Within r2SCAN, Al1 O3 Rh1 in No. 194 is found to have a net magnetic moment of 0.00 μB per atom.